| formula | symmetry | system | theory | remark | result |
|---|---|---|---|---|---|
| ZrMoN | P4/nmm, #129 | dilute Si solute | DFT-r2SCAN | - | solution energy of Si 0.54 eV; Si solution enthalpy at saturation 1.85 eV; ΔV per Si atom -3.4 Å^3 |
| Nb3Mo2Ru | P4/mmm, #123 | (210) face | DFT-r2SCAN | - | surface formation energy 3.01 J m-2 |
| Ti4Hg2N | Fd-3m, #227 | no spin | r²SCAN+rVV10 | - | ρ 9.31 g/cm3; cohesion energy 4.27 eV per atom; density of states at the Fermi level 0.666 per eV per atom |
| Zr2IrAl3 | R-3m, #166 | - | DFT-r2SCAN | - | magnetic moment 0.00 μB per atom |
| K2CuSb | Cmcm | - | r²SCAN+rVV10 | - | volume 31.8 Å³/atom |
| TiGe2O6 | P42/mnm, #136 | (110) face | r²SCAN+rVV10 | - | surface formation energy 1.16 J m-2 |
| MgIn2N2 | P63/mmc, #194 | - | r²SCAN+rVV10 | - | weighted surface energy γ̄ (Wulff shape) 1.55 J m-2; Wulff area fraction of the main facet family 35 %; equilibrium crystal shape (ECS) flatness 1; elongation of the equilibrium crystal shape 1.35; particle sphericity from the Wulff construction 0.95; formation energy ΔEf for a 5 nm crystallite -0.230 eV per atom |
| LaSbO4 | P21/c, #14 | - | DFT-r2SCAN | - | magnetic moment 0.00 μB per atom |
| Cu4Al3 | R-3, #148 | - | DFT-r2SCAN | - | magnetic moment 0.00 μB per atom |
| Th3Ga2 | P4/mbm | - | DFT-r2SCAN | the magnetic order is undecided | magnetic moment 0.25 μB per atom |
| ε-VO(PO4) | Cc, #9 | Pb_P | the study of a defect (r²SCAN, against HSE06's band edges) | - | formation energy of the defect with the Fermi level at mid-gap, under growth conditions that favour it 5.19 eV |
| Ru2Be2Ga | P4/mbm, #127 | - | DFT-r2SCAN | - | maximum local magnetic moment 0.37 μ_B; μ0M 0.00 T; abs((N_↑ − N_↓)/(N_↑ + N_↓)) at EF 0.00 %; magnetic energy difference ΔE = E_other − EFM (lowest-energy other order) -10 meV per magnetic atom |